{"formula": "bare rutile TiO2(110)", "case": "surface Ti atom (bonded to 5 O, and to N of the adsorbate; 1.2 Å below the adsorbate-free surface's top heavy atom; one of 2 alike) beside the adsorbed product of the step N2H4 → NHNH2* + H* (N2H4 dissociates at a bond to H), coverage 0.87 per nm²", "xc": "r²SCAN+rVV10", "remark": "the product may have lower forms", "shortest bond length Ti-O [Å]": 1.93, "longest bond length Ti-O [Å]": 2.06, "bond length Ti-N (to the adsorbate) [Å]": 2.00}